## Ruddlesden-Popper Mn₂Sr₃O₇, neutral vacant Sr site (12-fold site), 48-atom cell
PBEsol+DMFT results
remark: not the ground state
maximum long-time d-shell magnetic moment in the paramagnetic phase: 2.688 Bohr magnetons
largest instantaneous d-shell moment m_inst: 2.969 Bohr magnetons

## rubidium manganese vanadium bromide (RbMnVBr₆) (space group P312)
PET-OMat-S (machine-learned potential) results
elastic modulus C44: 5.12 GPa
isotropic Poisson ratio (VRH): 0.311
polycrystalline longitudinal elastic wave velocity vl: 2.493 km/s
polycrystalline shear wave velocity: 1.305 km/s
θD from elastic constants: 133.0 K

## intermetallic PdNi₄ (space group I4/m), (110) surface plane, 8.0 Å film
PBEsol results
DOS near EF (about ±0.2 eV): 1.746 states/eV per atom
electron spin polarization in an energy window around EF: -78.25 %
largest local magnetic moment (spin contribution): 0.806 Bohr magnetons

## SnGe3 (space group Cm), In substituting for Ge (site 10 of 12), 1 in 36
PET-OMat-S (machine-learned potential) results
ΔE_sub: 0.3 eV